DFT results

Calculations on AgSnCl3 (No. 148) with DFT-HSE06 yield a theoretical minimum direct energy gap of 3.896 eV.

With DFT-r2SCAN, we obtain for a (010) slab of Sr6SeTe5 (No. 12) (d_slab = 20.8 Å) a theoretical minimum direct energy gap of 1.851 eV.

Calculations on a (010) slab of InAlS2 (No. 46) (d_slab = 18.0 Å) with DFT-HSE06 yield a theoretical minimum direct energy gap of 2.059 eV.

With HSE12s, we obtain for a 2D sheet of Pt2Se3Te (No. 6) (2-layer slab) a theoretical minimum direct energy gap of 0.838 eV.

With DFT-r2SCAN, we obtain for a (010) slab of Pb5S2Se3 (No. 71) (d_slab = 12.1 Å) a theoretical minimum direct energy gap of 1.496 eV.

With HISS, we obtain for a (11-20) slab of LiAgC2 (No. 187) (d_slab = 9.4 Å) a theoretical minimum direct energy gap of 3.215 eV.

Calculations on SrIn2I4 (No. 12) with DFT-HSE06 yield a theoretical minimum direct energy gap of 3.248 eV.

Calculations on a (11-20) slab of BaNiO3 (No. 186) (d_slab = 5.6 Å) with HSE12 yield a theoretical minimum direct energy gap of 3.488 eV.

With r²SCAN+D4, we obtain for a (100) slab of CaAl2Te4 (No. 125) (d_slab = 4.0 Å) a theoretical minimum direct energy gap of 2.517 eV.

With DFT-HSE06, we obtain for CsScCdCl6 (P312) a theoretical minimum direct energy gap of 5.187 eV.

With HISS+SOC, we obtain for a 2D sheet of In2PbF4 (No. 139) (1-layer) a theoretical minimum direct energy gap of 3.557 eV.

Calculations on a (110) slab of Ra2TlTaO6 (No. 225) (d_slab = 9.0 Å) with DFT-HSE06 yield a theoretical minimum direct energy gap of 1.756 eV.